Simulation summary

We ran r2SCAN meta-GGA on hexagonal RuB₂ (ruthenium diboride) [P6₃/mmc] and found that its energy of formation is -0.26 eV/atom.

When monoclinic ZnInGa₂As₃Te [Pc] is calculated with r²SCAN+rVV10, the energy of formation is -0.42 eV/atom.

We ran HSE06 hybrid DFT on cubic ordered In₀.₇₅Al₁.₂₅O₃ [Ia3̄d] and found that its energy of formation is -2.52 eV/atom.

We ran r2SCAN meta-GGA on tetragonal LaAl₂ (lanthanum dialuminide) [I4₁/amd] and found that its energy of formation is -0.50 eV/atom. In experiments on LaAl2 (Fd-3m), the formation enthalpy is -150.7 kJ/mol.

We ran r²SCANh on BiNi2O6 [P-31m] and found that its energy of formation is -0.91 eV/atom.

When orthorhombic Zn₂Ga₇As₉ [Imm2] is calculated with r2SCAN meta-GGA, the energy of formation is -0.36 eV/atom.

When monoclinic MgNiHfTi₃O₁₀ [P2/m] is calculated with HSE06 hybrid DFT, the energy of formation is -3.00 eV/atom.

We ran r2SCAN meta-GGA on monoclinic Sc₃Ti₃N₅ [P2₁/m] and found that its energy of formation is -1.91 eV/atom.

When monoclinic ordered W₀.₅Mo₀.₅O₃ [P2₁/m] is calculated with r²SCAN+U, the energy of formation is -1.99 eV/atom.

When monoclinic UO₂Cl₂·H₂O [P2₁/m] (without spin polarization) is calculated with r²SCAN+rVV10, the energy of formation is -2.08 eV/atom. When UO2Cl2(H2O) (P21/m) is measured, the formation enthalpy is -381.8 kcal/mol (298 K).

When orthorhombic chromium(III) molybdate is calculated with r²SCAN+U, the energy of formation is -2.06 eV/atom.

When monoclinic Cs₂GeSe₃ [C2/m] is calculated with HSE06 hybrid DFT, the energy of formation is -1.01 eV/atom.

When tetragonal Nb₅Ge₃B [I4/mcm] is calculated with r2SCAN meta-GGA, the energy of formation is -0.32 eV/atom.

When monoclinic Ag₂ZnGeS₄ [Pc] is calculated with r2SCAN meta-GGA, the energy of formation is -0.48 eV/atom. Experimentally, Ag2ZnGeS4 (phase not stated) has a formation enthalpy of -449.2 kJ/mol (298 K).

We ran r²SCAN+rVV10 on trigonal CsBa₆HfRu₄O₁₈ [P3̄m1] and found that its energy of formation is -2.38 eV/atom.

We ran r2SCAN meta-GGA on hexagonal La₃TaS₇ [P6₃mc] and found that its energy of formation is -2.04 eV/atom.